{"formula": "ScKGe2O6", "sg": "C2/c", "case": "(100) face", "xc": "r2SCAN", "remark": "perhaps lowered by a distortion", "surface energy per unit area [J m-2]": 0.9}
{"formula": "SnIn5Sb3Te", "sg": "P1", "case": "(03-1) face", "xc": "r²SCAN+rVV10", "surface energy per unit area [J m-2]": 0.5}
{"formula": "B2 RuZr", "sg": "Pm-3m", "case": "(100) face", "xc": "r2SCAN", "surface energy per unit area [J m-2]": 2.4}
{"formula": "Cu2PbSiS4", "sg": "P3_221", "case": "(0001) face", "xc": "r2SCAN", "surface energy per unit area [J m-2]": 0.3}
{"formula": "Ni3Ta2Si Laves phase", "case": "(0001) face", "xc": "r2SCAN", "surface energy per unit area [J m-2]": 2.6}
{"formula": "spinel cobalt manganite", "case": "(110) face", "xc": "r2SCAN", "surface energy per unit area [J m-2]": 1.2}
{"formula": "TiBa2OF6", "sg": "C2/m", "case": "(201) face", "xc": "r²SCAN+U+rVV10", "surface energy per unit area [J m-2]": 0.5}
{"formula": "Hf7ZrO16", "sg": "P1", "case": "(010) surface", "xc": "r2SCAN", "surface energy per unit area [J m-2]": 1.4}